Computed values

Compound & Symmetry & Case & expt. & Method & Remark & Density of states within about 0.2 eV of the Fermi energy [states/eV per atom] & Degree of spin polarisation around E$_F$ [%] & Maximum atom-resolved spin moment [μB] & Strain energy per atom [meV atom⁻¹] & Mean in-plane normal stress in the tension-positive convention [GPa] \\
\hline
Sr2MnO4 & I4/mmm & +2.4% biaxial strain in the (100) plane & unstrained Sr2MnO4 (K2NiF4 type, I4/mmm): ordered moment 2.42 μB (for Mn, along c, neutron diffraction) & GGA-PBEsol & not the ground state & 0.163 & 99.90 & 2.437 & 11.97 & 6.044 \\